Cr3Rb2Te6 in C2/m by r²SCAN => ΔEf -0.71 eV atom⁻¹
O3-ScNaO2 by r²SCAN => r2SCAN-BTE phonon thermal conductivity at 300 K, maximised over all directions 15.42 W/(m K)
HgAg2SiTe3Se in Cm by HSE06, with r2SCAN's spin-orbit correction => theoretical photodiode band gap 0.84 eV
Fe5Al8 in I-43m by r²SCAN => ρ_calc 4.81 g/cm3, energy above the convex hull of competing phases 44 meV per atom, cohesive energy of the solid 4.21 eV atom⁻¹, density of states at the Fermi level 0.39 per eV per atom
SnCdCs2Se4 in I-42m by r2SCAN+rVV10 => ρ_calc 5.15 g/cm3, energy above the convex hull of competing phases -7 meV per atom, cohesive energy of the solid 3.17 eV atom⁻¹
Hf2N (dihafnium nitride) in P42/mnm, (210)-oriented surface by r²SCAN => surface energy per unit area 2.18 J m-2
SnBeAg2Se4 in I-42m by HSE => HSE06 maximum zone-center phonon frequency without the non-analytical term correction 495 cm⁻¹, IR intensity of the strongest mode (HSE06) 941 km/mol per formula unit, summed intensity of all IR-active modes per unit volume with the HSE06 hybrid functional 9.39 km/mol per Å³, strongest IR line intensity normalized to the sum of all IR intensities, calculated with HSE06 51 %, wavenumber of the most intense infrared band calculated with HSE06 408 cm⁻¹
Ir2Y5O12 in C2/m by r²SCAN => G 70 GPa, elastic modulus (E) 183 GPa
Pt5Se4 in I4/m by r²SCAN => ΔEf -0.15 eV atom⁻¹ [expt.: Pt5Se4 (P21/c): formation enthalpy -265.4 kJ/mol (298 K)]
ZnNa2GeO4 in Pc, temperature: 300, grain: 20, mass of: Ge, mass: 28.1 by Boltzmann equation in r2SCAN, with Ge's mass set to 28.1 => mean phonon thermal conductivity κph for 20 nm grains at 300 K from the Boltzmann transport equation with r2SCAN force constants and an altered mass for one atomic species 2.42 W/(m K)
Bi2Sr in Cmcm by r2SCAN+rVV10 => ρ_calc 8.41 g/cm3, energy above the convex hull of competing phases -10 meV per atom, cohesive energy of the solid 3.07 eV atom⁻¹, density of states at the Fermi level 0.29 per eV per atom
Ag2NaCsTe2 in C2/m by r2SCAN+rVV10 => G 9 GPa, elastic modulus (E) 24 GPa
V3C in P6322, (20-21)-oriented surface by r²SCAN => E_vac − EF 3.74 eV
murchisite (Cr5S6) by r²SCAN => Ep,mid/Ep,max of the three principal plasma energies 0.85, flat-surface absorptance averaged over the solar spectrum 65 %, visible light transmission (VLT) at 10 nm film thickness 52 %, plasmonic quality factor −ε1/ε2 at 633 nm 0.00, optical reflectance for 633 nm light 31 %, ΔR between polarizations at 633 nm 3 points
SrCeO3 (strontium cerate) in Pnma by PBEsol, of the electrons alone, at long wavelengths => optical refractive index 2.289, n_max − n_min 0.023
Ru3TaSc3 in R3m by r²SCAN => G 50 GPa, elastic modulus (E) 136 GPa